Simulation summary

r²SCAN+SOC gives CrB-type niobium monoboride (Cmcm) (strained +3% in shear between [001] and [010]) a density of states N(E) averaged over approximately EF ± 0.2 eV of 0.227 states/eV per atom, an average vF of 6.085 10⁵ m/s, an E(ε) − E(0) of 6.424 meV/atom and a shear stress σs of 5.984 GPa.